YCu2O4 in C2/c | DFT (r2SCAN) | volume: 10.8 Å³/atom
FeAlVO5 in C2/c | r²SCAN+U | volume: 11.6 Å³/atom
BaSrCu2S3 in P212121 | DFT (r2SCAN) | volume: 22.6 Å³/atom
KAl2IrO6 in P312 | r²SCAN+rVV10 | volume: 13.9 Å³/atom
SrRu2O4 in I4_1md, treated as non-magnetic | DFT (r2SCAN) | volume: 13.8 Å³/atom
FeSc2TaS6 in C2/m | r²SCAN+rVV10 | volume: 20.8 Å³/atom
CaPtOF2 in Pmm2 | DFT (r2SCAN) | volume: 13.3 Å³/atom
Mg2Sc2Se5 in C2/m | r²SCAN+rVV10 | volume: 22.5 Å³/atom
CuBiSb2 in P4/nmm | r²SCAN+rVV10 | volume: 26.2 Å³/atom
GaP3N6 in P-1 | r²SCAN+rVV10 | volume: 10.7 Å³/atom
Lu2Co15Ru2 in R-3m | DFT (r2SCAN) | volume: 12.7 Å³/atom
Sb4As2Te3 in P-3m1 | r²SCAN+D4 | volume: 29.0 Å³/atom
LiCa6NiMn2O12 in R32 | DFT (r2SCAN) | volume: 11.3 Å³/atom
TlRhO3 in Cmcm | DFT (r2SCAN) | volume: 11.6 Å³/atom
CrZn3P4 in P-1 | r²SCAN+rVV10 | volume: 16.7 Å³/atom
RuO(NO3)2 in Immm | r²SCAN+rVV10 | volume: 13.7 Å³/atom
AgCd2InS4 in Pmn21 | r²SCAN+rVV10 | volume: 24.7 Å³/atom
PtTi2O6 in P4_2/mnm | DFT (r2SCAN) | volume: 10.6 Å³/atom
K4BN2Cl in C2/m | DFT (r2SCAN) | volume: 23.6 Å³/atom
Cr6C in C2/m | DFT (r2SCAN) | volume: 11.8 Å³/atom
Cs5KAsI3 in C2/m | r²SCAN+rVV10 | volume: 50.0 Å³/atom
YMoO3 in Pnma | r²SCAN+U | volume: 12.4 Å³/atom
Tl2GeS3 in Cmc2_1 | DFT (r2SCAN) | volume: 29.6 Å³/atom
Sr2PtH2I2 in P-3m1 | r²SCAN+rVV10 | volume: 27.9 Å³/atom